Simulation summary

Crystal, Case, Theory, Remark, Result
"hydroxylated wurtzite ZnO(0001), with 5.6 bridging OH per nm²", "MoO2Cl2 adsorbed on a full inhibitor layer of butanethiol (bound by BuSH + OH* → C4H9S* + H2O; 5.5 per nm²), 1.44 nm² cell", r2SCAN+rVV10, not checked against measurements; the polar slab has an unscreened field, molecular adsorption energy (negative if bound) -0.33 eV
a-HfO₂ slab with 6.7 surface OH per nm², "reaction O-H* + LaCp3 → O-La(C5H5)2* + CpH (LaCp3 = tris(cyclopentadienyl)lanthanum) at a full inhibitor layer of (dimethylamino)trimethylsilane (bound by SiMe3(NMe2) + H* → SiC3H9* + C2H7N; 2.5 per nm²), less one molecule per cell,, 1.19 nm² supercell", optB88-vdW//r2SCAN+rVV10, not checked against measurements; one patch of a glass that a learned potential made, "transition-state level, with the zero of energy at the separated reactants -0.48 eV; activation energy E_a referenced to the adsorbed state 1.04 eV; shift of the transition-state energy by the inhibitor, inhibited less uninhibited surface, each at its best site 0.83 eV; energy of the adsorbed products relative to the separated reactants -0.96 eV; reaction energy including product desorption, relative to the separated reactants -1.55 eV"
pristine TiN(100), "reaction [C2H5S]* + MoCl5 → Cl* + [C2H5S]MoCl4* at a full inhibitor layer of diethyl disulfide (bound by Et2S2 → 2 C2H5S*; 2.8 per nm²), less one molecule per cell,, 1.78 nm² supercell, gas pressure 10 Pa", transition-state theory on optB88-vdW//r2SCAN+rVV10, "not checked against measurements; from a constrained structure, not a true saddle; in the adsorbed product the ligand only bridges to the surface; with estimated vibrations", log10 of the reverse rate constant in s⁻¹ at 400 °C 11.7
"Ru (0001), bare", "reaction TiBr4 → TiBr3* + Br* at a full inhibitor layer of (dimethylamino)trimethylsilane (bound by SiMe3(NMe2) → SiC5H14N* + ½ H2; 1.9 per nm²), less one molecule per cell,, 1.57 nm² supercell, gas pressure 10 Pa", transition-state theory on optB88-vdW//r2SCAN+rVV10, "not checked against measurements; an unconfirmed saddle; other bonds change too; the inhibitors move aside, over an unknown barrier; the product can fall back, so it assumes a further step that takes 1 s; with estimated vibrations", "lg(r_net / s⁻¹) per site, competing pathways excluded, T = 250 °C -1.9; lg(r_net / s⁻¹) per site, competing pathways excluded, T = 400 °C -1.4; lg(r_net / s⁻¹) per site, competing pathways excluded, T = 550 °C -1.0"
β-Si₃N₄(0001) terminated with 6.0 Cl/nm² and 6.0 NH/nm², "reaction Cl* + RuO4 → RuO4Cl* (bound by one of its O in the place of that Cl), 1.50 nm² supercell", HSE06-D3(BJ)//r2SCAN+rVV10, not checked against measurements; its electronic state is in doubt, energy of the adsorbed products relative to the separated reactants 0.24 eV
Ru(0001) surface covered by disordered RuO₂ with 3.8 OH/nm² (Ru native-oxide model), "reaction Ru(tmm)(CO)3 → Ru(tmm)(CO)2* + CO (Ru(tmm)(CO)3 = tricarbonyl(trimethylenemethane)ruthenium) at a full inhibitor layer of acetic acid (bound by AcOH + OH* → C2H3O2* + H2O; 3.8 per nm²), 1.57 nm² supercell, gas pressure 10 Pa", transition-state theory on r2SCAN+rVV10, "not checked against measurements; from a constrained structure, not a true saddle; one patch of a glass that a learned potential made; the true top may be higher; with estimated vibrations", log10 of the frequency factor for reaction of the adsorbed molecule in s⁻¹ at 250 °C 12.8
"Mo (110), bare", "reaction [C12H28NSi]* + MoO2Cl2 → Cl* + [C12H28NSi]MoO2Cl* at a full inhibitor layer of (dimethylamino)dimethyl(octyl)silane (bound by SiMe2(nOct)(NMe2) → SiC12H28N* + ½ H2; 2.6 per nm²), less one molecule per cell,, 1.54 nm² supercell, gas pressure 10 Pa", transition-state theory on r2SCAN+rVV10, "not checked against measurements; from a constrained structure, not a true saddle; may include the layer's own decomposition; the adsorbed precursor is ionized, so this holds only at about one per cell; the top may be a constrained point on the way into the layer; with estimated vibrations", log10 of the frequency factor for reaction of the adsorbed molecule in s⁻¹ at 400 °C 12.2
"dehydrated amorphous SiO₂ with 1.4 free OH groups per nm² and strained, exposed Si atoms", "reaction O-H* + RuCp2 → O-Ru(C5H5)* + CpH (RuCp2 = bis(cyclopentadienyl)ruthenium), 1.45 nm² supercell, gas pressure 10 Pa", transition-state theory on rev-vdW-DF2//r2SCAN+rVV10, this method missed its lab check on sticking probabilities; one patch of a glass that a learned potential made; the slab has a lower form, k_B T² d ln k/dT for the reaction from the adsorbed state at 250 °C 1.80 eV; log10 of the rate constant from the adsorbed state in s⁻¹ at 250 °C -5.2; log10 of the reverse rate constant in s⁻¹ at 250 °C 6.8; log10 γ (γ = reaction probability per collision) at 250 °C -17.7
dimerized Ge(100)-(2×1) surface saturated with one H atom per dimer atom, "reaction Ge-H* + MoCl5 → Ge-Cl* + MoHCl4, 1.28 nm² supercell", rev-vdW-DF2//r2SCAN+rVV10, r2SCAN+rVV10 missed its lab check on barriers; a lower path may exist, "transition-state level, with the zero of energy at the separated reactants -0.24 eV"
"W (110), bare", "reaction MoF6 → MoF5* + F* at a full inhibitor layer of (dimethylamino)trimethylsilane (bound by SiMe3(NMe2) → SiC5H14N* + ½ H2; 2.0 per nm²), 1.48 nm² supercell, gas pressure 10 Pa", transition-state theory on optB88-vdW//r2SCAN+rVV10, "not checked against measurements; an unconfirmed saddle; the inhibitors move aside, over an unknown barrier; with estimated vibrations", "lg(r_net / s⁻¹) per site, competing pathways excluded, T = 250 °C 4.2; lg(r_net / s⁻¹) per site, competing pathways excluded, T = 400 °C 4.1; lg(r_net / s⁻¹) per site, competing pathways excluded, T = 550 °C 4.1"
bare Cu(111), "bis(cyclopentadienyl)dimethylhafnium adsorbed on a full inhibitor layer of pyridine (bound by pyridine → C5H4N* + ½ H2; 4.7 per nm²), less one molecule per cell,, 1.48 nm² cell", optB88-vdW//r2SCAN+rVV10, not checked against measurements, molecular adsorption energy (negative if bound) -0.89 eV
"amorphous Si₂N₂O surface terminated with 1.7 NH₂, 3.4 OH and 3.4 NH groups per nm²", "reaction O-[C3H9Si]* + Hf(NMe2)4 → O-Hf(NMe2)3* + [C3H9Si]NMe2 (Hf(NMe2)4 = tetrakis(dimethylamido)hafnium) at a full inhibitor layer of (dimethylamino)trimethylsilane (bound by SiMe3(NMe2) + H* → SiC3H9* + C2H7N; 2.5 per nm²), 1.18 nm² supercell, gas pressure 10 Pa", transition-state theory on HSE06-D3(BJ)//r2SCAN+rVV10, not checked against measurements; an unconfirmed saddle; its edge-sharing tetrahedra may be unusually reactive; one patch of a glass that a learned potential made; the slab has a lower form; with estimated vibrations, log10 of the rate constant from the adsorbed state in s⁻¹ at 250 °C -21.2